Calculated properties

* elementary step CH3CHCH2* + * → CH3CCH2* + H* on Mo(110): optB88-vdW//rev-vdW-DF2 (remark: not checked against measurements) reaction energy (each species adsorbed separately) -0.46 eV
* the reaction HCOO* → CO2* + H* on Ir(211): RPBE//rev-vdW-DF2 (remark: not checked against measurements) reaction energy (each species adsorbed separately) 0.12 eV
* bare ruthenium(0001), reaction Hf(NO3)4 → HfN4O12* (with its ring open) at a full inhibitor layer of butanethiol (bound by BuSH → C4H9S* + ½ H2; 5.7 per nm²), less one molecule per cell,, cell footprint 1.57 nm²: r2SCAN+rVV10 (remark: not checked against measurements; the inhibitors move aside, over an unknown barrier) reaction energy (from the separated reactants to the adsorbed products) -2.38 eV
* BBB(a) → B2(a) + B(a) on the Si-terminated (112) face of the tetragonal polymorph of WSi2: RPBE//rev-vdW-DF2 (remark: not checked against measurements; an adsorbed atom has sunk below the surface) reaction energy (each species adsorbed separately) 0.39 eV